Computed values

With DFT-PBEsol, we obtain for rhombohedral CdIn2SiO6 [R-3] a directional harmonic mean hole mass ⟨1/mh*⟩⁻¹ of 1.593 mₑ, a Voigt–Reuss–Hill shear modulus of 70.81 GPa, a modulus of elasticity (Hill average) of 184.8 GPa, an elastic modulus C11 of 309.9 GPa and an elastic modulus C12 of 144.2 GPa.

With TPSS, we obtain for orthorhombic CsLaLuF7 [Amm2] (remark: doubtful) a directional harmonic mean hole mass ⟨1/mh*⟩⁻¹ of 5.867 mₑ.

With DFT (LDA), we obtain for tetragonal Al2CS [P-4m2] a directional harmonic mean hole mass ⟨1/mh*⟩⁻¹ of 0.457 mₑ.

Calculations on monoclinic Sc3BiSeTe5 [Cm] with rVV10 (remark: doubtful) yield a directional harmonic mean hole mass ⟨1/mh*⟩⁻¹ of 0.631 mₑ.

With DFT (LDA), we obtain for CaGa2Te4 [P-42m] (remark: doubtful) a directional harmonic mean hole mass ⟨1/mh*⟩⁻¹ of 0.872 mₑ.

Calculations on rhombohedral Y2Ga2AlN5 [R-3m] with DFT-PBEsol yield a directional harmonic mean hole mass ⟨1/mh*⟩⁻¹ of 0.461 mₑ, a Voigt–Reuss–Hill shear modulus of 91.56 GPa, a modulus of elasticity (Hill average) of 237.7 GPa, an elastic modulus C11 of 348.8 GPa and an elastic modulus C12 of 137.2 GPa.

With DFT-r2SCAN, we obtain for rhombohedral LuIn3C6N12 [R3] a directional harmonic mean hole mass ⟨1/mh*⟩⁻¹ of 1.575 mₑ, a highest Γ-point phonon frequency of the simulation cell of 2262 1/cm and an energy of mixing ΔE_mix (reference states: Lu2C3N6 and In2C3N6, both in space group R-3c) of 4.869 meV atom⁻¹.

With DFT-r2SCAN, we obtain for monoclinic BaScAuTe3 [P21/m] a directional harmonic mean hole mass ⟨1/mh*⟩⁻¹ of 0.341 mₑ.